Calculated properties

BaLi2Pt3 (P6/mmm, #191), V_Pt^{0} by r2SCAN with the RPA's correction → RPA-corrected platinum vacancy formation energy 2.06 eV
Pt5AlSi (P4/mmm), neutral Pt vacancy by r2SCAN with the RPA's correction → RPA-corrected platinum vacancy formation energy 1.17 eV
Be2Pt3Y (P6/mmm, #191), V_Pt^{0} by r2SCAN with the RPA's correction → RPA-corrected platinum vacancy formation energy 3.17 eV
L12 Pt3Zn, V_Pt^{0} by r2SCAN with the RPA's correction → RPA-corrected platinum vacancy formation energy 1.74 eV